DFT results

Q: What does PBEsol on r2SCAN+rVV10 geometries give for a freestanding (010)-oriented antipolar Pbca ZrO2 thin film with a thickness of 6 cation layers (indexed on a 10.1 × 5.3 × 5.1 Å cell, with 5 H2O taken up on each face per 51 Å² cell) (remark: the same calculation in r2SCAN+rVV10 missed its lab check)?
A: The surface energy per unit area (mean of both faces, relative to the crystal and free H2O at 0 K) is -0.31 J/m² and the adsorption energy per H2O relative to the bare film (negative if favorable) is -1.202 eV.

Q: What does r2SCAN on r2SCAN+rVV10 geometries give for a free-standing (100) film of 6 cation layers cut from monoclinic (P21/c) Hf0.5Zr0.5O2 (Hf and Zr in alternate planes, with 2 × (O replaced by 2 F) on each face per 27 Å² cell) (remark: not checked against measurements)?
A: The surface energy per unit area (mean of both faces, relative to the crystal and free HF and H2O at 0 K) is -1.00 J/m², the energy measured from bulk monoclinic (P21/c) and reservoirs of free HF and H2O at 0 K is -285.6 meV per cation, the reaction energy ΔEr of the pristine film with HF, releasing H2O, per O replaced by 2 F (negative if favourable) is -2.429 eV and the magnitude of the vacuum-level step across the film is 0.00 eV.

Q: What does r2SCAN+rVV10 give for a free-standing (110) slab of monoclinic (P21/c) HfO2 with 5 cation layers (bare) (remark: not checked against measurements)?
A: The surface energy per unit area (mean of both faces) is 2.11 J/m², the energy difference E − Em (m: bulk monoclinic P21/c phase) is 998.6 meV per cation and the magnitude of the vacuum-level step across the film is 0.04 eV.